Task: estimate the RPBE//r2SCAN+rVV10 result for the reaction Hf* + 4 F* + HI(g) → Hf vacancy + HfF3I(g) + HF(g) at a top Hf atom (originally bonded to 5 F and 1 O) on amorphous HfO₂ with 6.7 F/nm² (periodic surface cell, 1.19 nm² in area) (remark: r2SCAN+rVV10 missed its lab check on which materials etch; one patch of a glass that a learned potential made; the surface is metastable, as it has a lower form).
Answer: overall reaction energy, normalised to the number of atoms removed 1.87 eV